DFT results

We ran revTPSS on ordered Hf₀.₂₅Zr₀.₇₅SeS (#5) (remark: doubtful: it includes the strain energy of another functional's geometry) and found that its mixing energy relative to HfZr₃S₈ and HfZr₃Se₈ in the C222 structure is 16.33 meV per atom. We ran DFT-HSE06 on ordered Hf₀.₂₅Zr₀.₇₅Se₁.₇₅S₀.₂₅ (#5) (remark: doubtful: it includes the strain energy of another functional's geometry) and found that its mixing energy relative to HfZr₃S₈ and HfZr₃Se₈ in the C222 structure is -7.530 meV per atom.